Calculated properties

[HSE06] zircon-type ZrSiO4, oxygen vacancy defect, μ_tot(q = +2) = 0 μB, μ_tot(q = +1) = 1 μB (remark: one charge is never the lowest (negative U); one vibration describes it poorly; such values missed their lab check): S (q = +2, from the q = +1 geometry) = 35, effective phonon energy at charge +2, +2/+1 configuration coordinate = 74 meV, S (q = +1, from the q = +2 geometry) = 34, effective phonon energy at charge +1, +2/+1 configuration coordinate = 45 meV, PL FWHM (0 K, hole capture, initial charge +1) = 0.57 eV
[DD-r2SCAN] hexagonal La2O3 in #164, oxygen interstitial, M_tot = 0 μ_B at q = +2, M_tot = 1 μ_B at q = +1, metastable state at q = +1 (remark: one charge is never the lowest (negative U); one vibration describes it poorly; from an extrapolated curve; such values missed their lab check): S (q = +2, from the q = +1 geometry) = 40, S (q = +1, from the q = +2 geometry) = 200
[DD-r2SCAN] sinoite (Si2N2O), oxygen antisite on the nitrogen site, μ_tot(q = -2) = 1 μB, μ_tot(q = -3) = 0 μB (remark: one charge is never the lowest (negative U); one vibration describes it poorly; such values missed their lab check): S (q = -2, from the q = -3 geometry) = 35, effective phonon energy at charge -2, -2/-3 configuration coordinate = 49 meV, S (q = -3, from the q = -2 geometry) = 43, effective phonon energy at charge -3, -2/-3 configuration coordinate = 28 meV, PL FWHM (0 K, hole capture, initial charge -3) = 0.53 eV
[HISS] monoclinic ZrO2, iridium atom occupying a zirconium lattice site, μ_tot(q = -1) = 0 μB, μ_tot(q = -2) = 1 μB (remark: a lower electronic state was found; one charge is never the lowest (negative U); one vibration describes it poorly; from an extrapolated curve; such values missed their lab check): S (q = -2, from the q = -1 geometry) = 100
[DD-r2SCAN] bixbyite In2O3 in #206, nitrogen atom occupying an oxygen lattice site, μ_tot(q = +1) = 0 μB, μ_tot(q = 0) = 1 μB (remark: one charge is never the lowest (negative U); a lower electronic state was found; one vibration describes it poorly; from an extrapolated curve; such values missed their lab check): S (q = 0, from the q = +1 geometry) = 110
[r2SCAN] wurtzite ZnO in P63mc, As on O's site, net spin 0 μB at charge +5 and 1 μB at charge +4, in a metastable form at charge +5 (remark: it has rearranged away from the named sites; one charge is never the lowest (negative U); the same atoms are lower as another defect; an unsure charge correction; one vibration describes it poorly; from an extrapolated curve; such values missed their lab check): S (q = +5, from the q = +4 geometry) = 48, S (q = +4, from the q = +5 geometry) = 86
[DD-r2SCAN] α-Al2O3 in R-3c, interstitial Ni, net spin 1 μB at charge -1 and 0 μB at charge -2 (remark: one charge is never the lowest (negative U); one vibration describes it poorly; such values missed their lab check): S (q = -1, from the q = -2 geometry) = 43, effective phonon energy at charge -1, -1/-2 configuration coordinate = 35 meV, S (q = -2, from the q = -1 geometry) = 38, effective phonon energy at charge -2, -1/-2 configuration coordinate = 59 meV
[HISS] β-Si3N4 in P63/m, O on N's site next to interstitial H, on the N site with 3 Si neighbours at a mean 1.74 Å, net spin 1 μB at charge -1 and 0 μB at charge -2, in a metastable form at charge -1 (remark: one charge is never the lowest (negative U); it has rearranged away from the named sites; the pair isn't bound at some charges; one vibration describes it poorly; such values missed their lab check): S (q = -1, from the q = -2 geometry) = 35, effective phonon energy at charge -1, -1/-2 configuration coordinate = 54 meV, S (q = -2, from the q = -1 geometry) = 46, effective phonon energy at charge -2, -1/-2 configuration coordinate = 44 meV, PL FWHM (0 K, hole capture, initial charge -2) = 0.53 eV
[r2SCAN] diamond cubic Si, sodium-carbon pair (Na_i–C_Si), μ_tot(q = +1) = 0 μB, μ_tot(q = 0) = 1 μB (remark: a lower electronic state was found; one charge is never the lowest (negative U); the pair isn't bound at some charges; one vibration describes it poorly; from an extrapolated curve; such values missed their lab check): S (q = 0, from the q = +1 geometry) = 20
[DD-r2SCAN] cubic ZnSe, selenium antisite on the zinc site, μ_tot(q = 0) = 0 μB, μ_tot(q = -1) = 1 μB (remark: a lower electronic state was found; one vibration describes it poorly; such values missed their lab check): S (q = 0, from the q = -1 geometry) = 83, effective phonon energy at charge 0, 0/-1 configuration coordinate = 12 meV, S (q = -1, from the q = 0 geometry) = 100, effective phonon energy at charge -1, 0/-1 configuration coordinate = 10 meV, PL FWHM (0 K, hole capture, initial charge -1) = 0.24 eV
[HSE06] quartz (SiO2) in #154, phosphorus-magnesium pair (P_Si–Mg_Si), M_tot = 0 μ_B at q = +1, M_tot = 1 μ_B at q = 0, metastable state at q = 0 (remark: it has rearranged away from the named sites; a lower electronic state was found; one vibration describes it poorly; such values missed their lab check): S (q = +1, from the q = 0 geometry) = 41, effective phonon energy at charge +1, +1/0 configuration coordinate = 53 meV, S (q = 0, from the q = +1 geometry) = 230, effective phonon energy at charge 0, +1/0 configuration coordinate = 23 meV
[DD-r2SCAN] monoclinic HfO2 in P21/c, Ta on Hf's site next to interstitial H, net spin 1 μB at charge +1 and 0 μB at charge 0, in a metastable form at charge +1 (remark: one charge is never the lowest (negative U); a lower electronic state was found; one vibration describes it poorly; such values missed their lab check): S (q = +1, from the q = 0 geometry) = 26, effective phonon energy at charge +1, +1/0 configuration coordinate = 87 meV, S (q = 0, from the q = +1 geometry) = 48, effective phonon energy at charge 0, +1/0 configuration coordinate = 71 meV
[HISS] wurtzite AlN, carbon atom occupying an aluminum lattice site, μ_tot(q = +2) = 1 μB, μ_tot(q = +1) = 0 μB (remark: one vibration describes it poorly; from an extrapolated curve; such values missed their lab check): S (q = +2, from the q = +1 geometry) = 53
[r2SCAN] Ge-I, carbon-carbon pair (C_Ge–C_Ge), μ_tot(q = 0) = 0 μB, μ_tot(q = -1) = 1 μB (remark: the pair isn't bound at some charges; one vibration describes it poorly; from an extrapolated curve; such values missed their lab check): S (q = 0, from the q = -1 geometry) = 7.6, S (q = -1, from the q = 0 geometry) = 49